Simulation summary

amorphous InGaZnO4 of low density (5.53 g/cm³), Zn atom (bonded to 4 O and 1 H; to 4 O without the defect; 2.18 Å from the defect) at interstitial H (charge -1; as H on metal; nearest metals In at 1.9 Å, In at 2.0 Å, Zn at 2.2 Å, Ga at 3.2 Å and Zn at 3.3 Å) by DFT (r2SCAN) (remark: not checked against measurements; a learned potential made the glass; usually not the lowest form at this charge; without the cell's charged background, about 0.2 eV higher per unit of positive charge; with the core hole its sign may differ) → initial-state Zn 1s binding-energy shift (relative to its element's mean in the defect-free film) 0.21 eV, initial-state Zn 1s binding-energy shift (relative to the same atom without the defect) -0.08 eV